Calculations on solid Cr(C7H5F3)(CO)3 (C7H5F3 has SMILES FC(F)(F)c1ccccc1) (P21/c molecular crystal with 4 formula units in the primitive unit cell) with rev-vdW-DF2 (remark: this method missed its lab check on differences between like compounds; a free molecule wasn't fully relaxed; this functional's sublimation energies depend on the pseudopotentials) yield an electronic sublimation energy (no vibrational corrections) of 101.2 kJ/mol, a heat of sublimation at 298 K of 95.1 kJ/mol, a rigid-molecule static sublimation energy (in-crystal molecular geometry) of 105.5 kJ/mol and a molecular relaxation energy (gas-phase minimum minus isolated molecule at its crystal geometry) of -4.2 kJ/mol.
Calculations on the sublimation Ga3(CH2SiMe3)6(N3)3(s) → Ga3(CH2SiMe3)6(N3)3(g) (CH2SiMe3 has SMILES C[Si](C)(C)[CH2-]) (P-1 molecular crystal with 2 formula units in the primitive unit cell) with r²SCAN-D4//rev-vdW-DF2 (remark: the same calculation in rev-vdW-DF2 missed its lab check on differences between like compounds) yield an electronic sublimation energy (no vibrational corrections) of 156.5 kJ/mol, a molar enthalpy of sublimation at T = 298 K, taken as the electronic sublimation energy minus 2RT of 151.6 kJ/mol and a static sublimation energy (D4 dispersion term only) of 121.3 kJ/mol.